{"compound": "a-Al2O3 (7.2 F/nm²)", "system": "surface Al atom (bonded to F and 3 O, and to 2 F of the adsorbate; 3.4 Å below the adsorbate-free surface's top heavy atom) beside intact adsorbed WF6, coverage = 0.90/nm2", "method": "r2SCAN ΔSCF on r2SCAN+rVV10 geometries", "remark": "its lab check passed, but had no case like this; one small patch, and a learned potential made the glass; the surface is metastable, as it has a lower form; a bond of the surface opens", "ΔBE(Al 2p3/2) vs. the substrate peak [eV]": 0.36, "Al 2p3/2 CLS in the initial-state approximation, relative to the substrate peak [eV]": 0.22, "Al 2p3/2 core-level shift from the substrate line (final-state part only) [eV]": 0.14}